| compound | space group | functional | remark | result |
|---|---|---|---|---|
| lithium nitridoferrate(II) (Li4FeN2) | P-1 | r2SCAN meta-GGA | - | elastic constant (C24) -3.0 GPa; elastic constant (C25) -1.3 GPa; elastic constant (C26) -12.2 GPa; elastic constant (C34) -1.0 GPa; elastic constant (C35) 17.8 GPa; elastic constant (C36) -2.7 GPa |
| ScAg8Zn2 | C2/m | r2SCAN meta-GGA | - | elastic constant (C11) 157 GPa; elastic constant (C12) 91.7 GPa; elastic constant (C13) 59.5 GPa; elastic constant (C22) 125 GPa; elastic constant (C23) 96.0 GPa; elastic constant (C33) 148 GPa |
| Mn2RuGe | F-43m | r2SCAN meta-GGA | elastically unstable | elastic constant (C11) 138 GPa; elastic constant (C12) 154 GPa; elastic constant (C44) 114 GPa |
| CsH2F3 | P212121 | r2SCAN meta-GGA | - | elastic constant (C11) 27.9 GPa; elastic constant (C12) 12.7 GPa; elastic constant (C13) 13.4 GPa; elastic constant (C22) 15.4 GPa; elastic constant (C23) 4.6 GPa; elastic constant (C33) 13.1 GPa |